Computed values

ZrTiNbPd in Cmm2, No. 35 / r2SCAN+rVV10 / cell volume per atom 18 Å^3/atom
In₅AlN₆ in P31m, No. 157 / PET-OMat-S (machine-learned potential) / formation energy from the elements -0.2 eV/atom
TiNbCN in P3̄m1, No. 164 / r2SCAN (remark: doubtful) / electrical resistivity at 300 K 71 uOhm cm
CoPt3Al4 in R3, at 6 GPa / PBEsol+DMFT / largest screened d-shell local moment in the paramagnetic phase 0.464 μB / maximum instantaneous local moment of a d shell 1.390 μB / quasiparticle mass renormalisation 1.413
Zn₃ZrTi₂N₆ in P31m, No. 157 / PET-OMat-S+D3(BJ) (machine-learned potential) / cell volume per atom 11 Å^3/atom
YScP₂ in R3̄m, No. 166 / PBEsol / cell volume per atom 20 Å^3/atom
NaLi₂F₃ in I4/mmm, No. 139 / r2SCAN / lowest Γ-point phonon frequency excluding acoustic modes (imaginary reported as negative) -57.38 1/cm / ⟨ε∞⟩ 1.858 / long-wavelength refractive index n∞ averaged over polarisation directions 1.363 / ne − no 0.004
B19 WIr, +0.8% isotropic strain within the (001) plane / r2SCAN+SOC / near-Fermi-level density of states (DOS, window half-width ≈ 0.2 eV) 0.595 states/eV per atom / Fermi-surface average of vF 5.381 10⁵ m/s / strain energy per atom 4.438 meV/atom / average in-plane stress (tensile positive) 5.911 GPa
TlLiCu₂Br₄ in I222, No. 23 / HSE06 (remark: without LO-TO splitting) / highest optical phonon frequency at Γ 298 1/cm
Ta₂PtCu₃ in R3̄m, No. 166 / r2SCAN / cell volume per atom 14 Å^3/atom
CaAg2S2 in I41/amd / MS-PBEl / conduction-band effective mass 0.23 mₑ
In₂GaPBi₂ in P3m1, No. 156 / SCAN+rVV10 / near-Fermi-level density of states (DOS, window half-width ≈ 0.2 eV) 0.123 states/eV per atom
VIrCo in P6₃/mmc, No. 194 / SevenNet-0 (machine-learned potential) / lowest Γ-point phonon frequency excluding acoustic modes (imaginary reported as negative) 65.43 1/cm
CuSnBi in F-43m / PBEsol+D3(BJ) / cell volume per atom 23 Å^3/atom
CsAcSe₂ in P6₃/mmc, No. 194, -0.8% isotropic strain within the (112̄0) plane / r2SCAN (remark: without LO-TO splitting) / highest optical phonon frequency at Γ 168 1/cm
ZrTiSi in P4/nmm, No. 129 / r2SCAN / cell volume per atom 18 Å^3/atom